Computed values

crystal & case & functional & remark & thermochemical onset at 0 K [eV] \\
\hline
reaction BrF3(g) + e⁻ → BrF2⁻(g) + F(g) & - & PBE0-D3(BJ)//ωB97X-D3(BJ) & not checked against measurements & -2.13 \\
the gas-phase dissociative electron attachment e⁻ + HfCl2(OH)2 → HfCl2(OH)⁻ + OH & - & B2GP-PLYP-D3(BJ)//ωB97X-D3(BJ) & not checked against measurements & 4.70 \\
gas-phase dissociative ionization e⁻ + Zr(OMe)4(NH3) → Zr(OMe)3(NH3)⁺ + OCH3 + 2 e⁻ & - & r2SCAN-D4//ωB97X-D3(BJ) & not checked against measurements & 8.93 \\
gas-phase reaction e + Sc(NCO)3 → NCO⁺ + Sc(NCO)2 + 2e & - & r2SCAN-D4//ωB97X-D3(BJ) & not checked against measurements & 16.93 \\
the gas-phase dissociative ionization e⁻ + Ta(SiMe3)Cl4 → TaCl4⁺ + SiMe3 + 2 e⁻ & - & r2SCAN-D4//ωB97X-D3(BJ) & not checked against measurements & 9.01 \\
H⁻ formation from gaseous HfH2F2 by electron-induced ion-pair dissociation, leaving HfHF2⁺ & - & PBE0-D3(BJ)//ωB97X-D3(BJ) & not checked against measurements & 10.40 \\
appearance of H⁺ from gaseous PbH3 under electron impact (co-products: PbH2 + 2 e⁻) & - & ωB97M-V//ωB97X-D3(BJ) & not checked against measurements & 14.82 \\
the gas-phase ion-pair formation e⁻ + SiF(OMe)3 → SiF(OMe)2⁺ + OCH3⁻ + e⁻ & - & PBE0-D3(BJ)//ωB97X-D3(BJ) & not checked against measurements & 10.64 \\
gas-phase dissociative electron attachment e⁻ + HfEt(NMe2)2 → HfEt(NMe2) + NMe2⁻ & - & r2SCAN-D4//ωB97X-D3(BJ) & not checked against measurements; the spin-orbit correction may lower a closed shell slightly too much & 3.51 \\
gas-phase dissociative ionization e⁻ + Hacnac → CH3NHC(CH3)CHCO⁺ + CH3 + 2 e⁻ & parent molecule: 4-methylamino-3-penten-2-one & r2SCAN-D4//ωB97X-D3(BJ) & - & 8.93 \\
the gas-phase dissociative ionization e⁻ + CFBr → CF + Br⁺ + 2 e⁻ & - & PBE0-D3(BJ)//ωB97X-D3(BJ) & - & 14.51 \\
gas-phase dissociative electron attachment e⁻ + InMe(AsH3) → In(AsH3)⁻ + CH3 & - & r2SCAN-D4//ωB97X-D3(BJ) & not checked against measurements & 1.44 \\